Computed values

Q: What does mBEEF give for the (100) face of ordered MgS0.2Te0.8 (I-4m2) (9.0 Å thick film) (remark: doubtful: the cells may differ in a second way, such as a distortion that only some of them made, so their differences needn't come from the stated change)?
A: The calculated band gap is 3.2 eV.

Task: estimate the vdW-DF2 result for the (100) face of Ni2SrSi2N (I4/mmm) (3.8 Å thick film).
Answer: calculated band gap 0.0 eV

Task: estimate the GGA-PBEsol result for CrTa3 (Fm-3m).
Answer: calculated band gap 0.0 eV

Q: What does SCAN0 give for InMg2AsN4 (Pmn21)?
A: The calculated band gap is 4.0 eV.